monoclinic ScSeF (C2/m), same cell size and shape as InSeF
functional: r2SCAN+D3(BJ)
remark: doubtful
average distance from the Sc site to its first coordination shell: 2.068 Å